When K4Ce3InSe8 (space group R-3m) is calculated with r2SCAN+rVV10, the Ce 4f electron count per atom (filled states) is 1.2 and the cerium 4f band centre (filled states only, Fermi level at zero) is -0.29 eV.